| compound | symmetry | case | theory | result |
|---|---|---|---|---|
| Au₃PdCu₄Sn₄ | Amm2 | - | SevenNet-l3i5 (machine-learned potential) | incompressibility 95 GPa |
| Ti2Nb3CN4 | Immm | +2.4% biaxial strain in the (010) plane | GGA-PBEsol | calculated bandgap 0.0 eV |